With DFT-LDA, we obtain for substitutional I on the Se site (ISe) (site 1 of 2) in lithium gallium selenide (LiGaSe$_2$) in Pna2$_1$ (1 in 16) a net spin moment of the cell of 0.920 μB and a largest spin moment on one atom of 0.200 μB.

Calculations on a neutral Ga vacancy in a sheet of InGaSe2 (32-atom cell) with GGA-PBE yield a net spin moment of the cell of 0.966 μB and a largest spin moment on one atom of 0.028 μB.

Calculations on substitutional Mo on the Ta site (MoTa) (site 1 of 2) in ordered Na$_{0.5}$Li$_{0.5}$TaO$_3$ in R3 (1 in 8) with r2SCAN+rVV10 (remark: doubtful) yield a net spin moment of the cell of 1 μB and a largest spin moment on one atom of 0.718 μB.

Calculations on substitutional Ag on the Mg site (AgMg) in MgPbO$_3$ in R3c (12.5% Ag) with GGA-PBEsol yield a net spin moment of the cell of 1.074 μB and a largest spin moment on one atom of 0.449 μB.

With GGA-PBEsol, we obtain for a neutral Al-site vacancy (VAl) in ordered In$_{0.5}$Al$_{0.5}$N in P3m1 (36-atom cell) (remark: doubtful: the moment doesn't fit the electron count, so bands are partly filled on this k-mesh) a net spin moment of the cell of 2.833 μB and a largest spin moment on one atom of 0.445 μB.

Calculations on substitutional Te on the Br site (TeBr) in cubic antiperovskite trisodium oxybromide (1 in 8) with LDA (VWN) yield a net spin moment of the cell of 1 μB and a largest spin moment on one atom of 0.180 μB.

With GGA-PBE, we obtain for neutral P on the Ga site (PGa) (site 3 of 6) in Ga$_3$PAs$_2$ in P3m1 (36-atom cell) a net spin moment of the cell of 0.019 μB and a largest spin moment on one atom of 0.003 μB.

Calculations on a neutral Zn-site vacancy (VZn) (site 2 of 2) in Mg$_4$Zn$_3$O$_7$ in C2/m (56-atom cell) with PBEsol+D3(BJ) (remark: doubtful: the moment doesn't fit the electron count, so bands are partly filled on this k-mesh) yield a net spin moment of the cell of 0.645 μB and a largest spin moment on one atom of 0.102 μB.

With GGA-PBE, we obtain for substitutional Ti on the Al site (TiAl) in ordered Ga$_{0.5}$Al$_{0.5}$As$_{0.5}$Sb$_{0.5}$ in Pmm2 (under -3% of biaxial strain in the (001) plane ({001} on the underlying tetragonal axes), 12.5% Ti) a net spin moment of the cell of 0.966 μB and a largest spin moment on one atom of 0.613 μB.

With r2SCAN meta-GGA, we obtain for a neutral Cu interstitial in GeSi3O8 in C2 (24-atom cell) a net spin moment of the cell of 1 μB and a largest spin moment on one atom of 0.325 μB.

With GGA-PBEsol, we obtain for substitutional Ga on the Be site (GaBe) in BeCdHgSe$_3$ in P3m1 (1 in 4) (remark: doubtful: the moment doesn't fit the electron count, so bands are partly filled on this k-mesh) a net spin moment of the cell of 0.667 μB and a largest spin moment on one atom of 0.131 μB.

Calculations on a neutral Zn vacancy (site 1 of 2) in MgZnTe2 in R3m (32-atom cell) with r2SCAN+D3(BJ) (remark: doubtful: the moment doesn't fit the electron count, so bands are partly filled on this k-mesh) yield a net spin moment of the cell of 1.889 μB and a largest spin moment on one atom of 0.213 μB.

Calculations on a neutral Si-site vacancy (VSi) in ordered Sn$_{0.25}$Ge$_{0.25}$Si$_{0.5}$O$_2$ in Cmmm (24-atom cell) with BLYP+D3 yield a net spin moment of the cell of 3.974 μB and a largest spin moment on one atom of 0.587 μB.

With GGA-PBEsol, we obtain for a neutral N interstitial (N$_{i}$) in wurtzite aluminum nitride in P6$_3$mc (36-atom cell) a net spin moment of the cell of 1 μB and a largest spin moment on one atom of 0.275 μB.

With GGA-PBEsol, we obtain for a neutral N-site vacancy (VN) (next to 2 Al and 2 Ga) in ScGa$_3$Al$_2$N$_6$ in Cm (36-atom cell) (remark: doubtful) a net spin moment of the cell of 0.331 μB and a largest spin moment on one atom of 0.050 μB.

With PW91, we obtain for substitutional vanadium on the Cd site (site 1 of 4) in ordered CdSe$_{0.25}$Te$_{0.75}$ in R3m (6.25% V) a net spin moment of the cell of 2.904 μB and a largest spin moment on one atom of 2.620 μB.

With GGA-PBEsol, we obtain for Ge substituting for Ga in ScGaAl2O6 in R3 (1 in 4) a net spin moment of the cell of 1 μB and a largest spin moment on one atom of 0.313 μB.

With GGA-PBE, we obtain for Nb substituting for Mo (next to 3 Se and 3 Te) in MoSeTe in P-6m2 (25% Nb) (remark: doubtful: the moment doesn't fit the electron count, so bands are partly filled on this k-mesh) a net spin moment of the cell of 0.562 μB and a largest spin moment on one atom of 0.438 μB.

Calculations on substitutional F on the O site (FO) (site 1 of 3) in Te$_2$GeO$_6$ in P2$_1$/c (8.33% F) with GGA-PBE yield a net spin moment of the cell of 1 μB and a largest spin moment on one atom of 0.114 μB.

With GGA-PBE, we obtain for substitutional Ge on the N site (GeN) in disilicon dinitride oxide (Si$_2$N$_2$O) in Cmc2$_1$ (1 in 16) a net spin moment of the cell of 1 μB and a largest spin moment on one atom of 0.199 μB.

Calculations on N substituting for O in WO3 in Pm-3m (1 in 24) with GGA-PBE yield a net spin moment of the cell of 1 μB and a largest spin moment on one atom of 0.498 μB.

Calculations on substitutional C on the N site (CN) (site 2 of 4) in ordered In$_{0.75}$Ga$_{0.25}$N in P3m1 (25% C) with HSE06 hybrid DFT (remark: doubtful) yield a net spin moment of the cell of 0.125 μB and a largest spin moment on one atom of 0.068 μB.

With PBE+D4, we obtain for a neutral Bi-site vacancy (VBi) (site 3 of 6) in Bi$_3$Te$_2$Se in P3m1 (36-atom cell) a net spin moment of the cell of 0.911 μB and a largest spin moment on one atom of 0.076 μB.

With GGA-PBEsol, we obtain for a neutral P vacancy in TiPN3 in Amm2 (30-atom cell) (remark: doubtful) a net spin moment of the cell of 1 μB and a largest spin moment on one atom of 0.293 μB.